| compound | symmetry | case | functional | remark | DOS near EF (about ±0.2 eV) [states/eV per atom] |
|---|---|---|---|---|---|
| Zn2InAl2 (100) | I4/mmm | 4.0 Å thick film | LDA | doubtful | 0.584 |
| Ti3Mo2 (0001) | R-3m | 9.1 Å thick film | PBEsol | - | 1.296 |